Al₃P₂As [P3m1] by GGA-PBEsol -> volume 21.3 Å³/atom
Ti₂CrSi₆ [C222] by GGA-PBE -> volume 13.4 Å³/atom
Al8C3Si3 [P1], neutral Si interstitial, 28-atom cell by rev-vdW-DF2 -> density of states within about 0.4 eV of the Fermi level 0.243 states/eV per atom
Ti₂CrN₃(010) surface [Immm], 6.3 Å thick layer by GGA-PBE -> net moment 0.38 μB/atom
Ca3Hg3As2P [P3], Si substituting for As (next to 6 Ca and 3 Hg), 1 in 6 by MACE-MPA-0 (machine-learned potential) -> substitution energy 0.79 eV
MnCoNi6 [P4/mmm] by PET-OMat-S (machine-learned potential) -> volume 11.1 Å³/atom
MnZn(110) surface [Pm3̄m], 17.0 Å thick layer by GGA-PBE (remark: not the ground state) -> density of states within about 0.2 eV of the Fermi level 0.671 states/eV per atom, largest spin moment on one atom 3.405 μB
Ge₃SiO₈ [C2/m], substitutional Al on the Si site (Al_Si), site fraction 1/4 by r²SCAN -> lattice constant a 8.732 Å, lattice constant b 5.662 Å, lattice constant c 4.369 Å, mean distance from the doped site to its 6 nearest neighbours 1.883 Å, change in volume per atom 1.034 %
zinc-blende SiGe(110) surface, H-terminated 5.9 Å slab by GGA-PBE -> surface energy relative to the bulk and H2 molecules 0.229 J/m²
Zr₃PtS₄Te₄ [Pm], substitutional As on the S site (As_S) (site 1 of 4), site fraction 1/8 by r2SCAN+D3(BJ) -> density of states within about 0.4 eV of the Fermi level 0.245 states/eV per atom
LiAgF2 [I-42d] by GGA-PBEsol -> calculated band gap 1.21 eV
WMo₂TaN₄ [P6̄m2], substitutional Mn on the Mo site (Mn_Mo), site fraction 1/8 by r²SCAN -> density of states within about 0.4 eV of the Fermi level 0.295 states/eV per atom, spin polarisation near the Fermi level 0.43 %, net spin moment of the cell 2.568 μB, largest spin moment on one atom 3.583 μB
In2GaAlO6 [Cm] by GGA-PBE -> density 6.008 g/cm³, mean distance to the nearest neighbour 1.966 Å, lattice constant a 11.35 Å, lattice constant b 3.145 Å, lattice constant c 6.761 Å, β of the conventional cell 104.7 °
Ga₂Al₃As₅(112̄0) surface [R3m], 8.1 Å thick layer by GGA-PBEsol -> ionization energy 5.23 eV
GeSiN₂O [Cm] by PBE0@PBE -> calculated band gap 6.08 eV
2H-WTe₂, freestanding sheet, 4-layer-thick film by GGA-PBE -> calculated smallest direct gap 1.021 eV
ZnSiO3 [R32], Ga substituting for Si, 25% Ga by GGA-PBE -> calculated widest gap near the Fermi level 2.834 eV, calculated gap between filled and empty levels 0.000 eV
Sc₃AlN₄ [P4/mmm], neutral O in an interstitial position (Oᵢ), 32-atom supercell, referenced to the pure elements by MACE-MPA-0 (machine-learned potential) -> defect formation energy -0.59 eV
InGaAlAs₃(010) surface [Cm], 8.3 Å thick layer by PBE+D3 (remark: doubtful: it includes the strain energy of another functional's geometry) -> surface energy 0.75 J/m2
TaNb₅As₃P₃ [Cm] by GGA-PBEsol -> lattice constant a 11.93 Å, lattice constant b 3.380 Å, lattice constant c 10.12 Å, β of the conventional cell 106.4 °
Y₂Ni₂Ge, film with its surfaces parallel to the (100) planes, around 8 Å in thickness, indices relative to the ordered structure's axes, outermost Ni exchanged for Co by DFT-LDA -> work function 3.78 eV
Pd₂AgSn₂(112̄0) surface [P3m1], 4.4 Å thick layer by GGA-PBEsol -> work function 4.63 eV
rock-salt AgCl(001) surface, 11.2 Å thick layer by DFT-LDA (remark: doubtful: it includes the strain energy of another functional's geometry) -> surface energy 0.35 J/m2
Si₂GeSn [P4̄m2], neutral Ge-on-Sn antisite (Ge_Sn), 32-atom supercell, referenced to the pure elements by r2SCAN+rVV10 (remark: doubtful: it includes the strain energy of another functional's geometry) -> defect formation energy -0.14 eV
SnGe₂Se₃(010) surface [Cm], 8.0 Å thick layer by HSEsol -> ionization energy 5.18 eV
high-temperature clinoenstatite (MgSiO3) [C2/c], (001) surface, 4.9 Å film by PBE+D3 (remark: doubtful: it includes the strain energy of another functional's geometry) -> surface energy 1.36 J/m2
TaNbCo₆ [P4/mmm] by MS2 -> density of states within about 0.4 eV of the Fermi level 0.623 states/eV per atom
ZrPtS₂Se₂ [P3m1], substitutional Br on the S site (Br_S) (next to 3 Zr), site fraction 1/8 by rev-vdW-DF2 -> density of states within about 0.4 eV of the Fermi level 0.212 states/eV per atom
TaV4Mo [F-43m], neutral Mo vacancy, 24-atom cell by GGA-PBEsol -> mean outward shift of the defect site's first shell of neighbours 0.016 Å, largest shift of a host atom 0.095 Å
TiW₄ [C2/m] by GGA-PBEsol -> shortest distance between two atoms 2.702 Å
TiCrC₂(112̄0) surface [R3̄m], 5.9 Å thick layer by optB86b-vdW (remark: doubtful) -> work function 4.50 eV
MnP-type PtSi(010) surface, 5.4 Å thick layer by GGA-PBE -> density of states within about 0.2 eV of the Fermi level 0.402 states/eV per atom